With r²SCAN+U fit to orders, we obtain for FeF3 (iron(III) fluoride) (space group R32) (transition: Néel) a Curie-Weiss temperature from energy mapping of -499 K, a spin-wave bandwidth (total-energy mapping method) of 51 meV and a spin-wave velocity vsw from exchange constants fitted to different magnetic orders of 16.6 km/s. In the lab, FeF3 (R-3c) shows a Curie-Weiss temperature of -610 K (crystalline).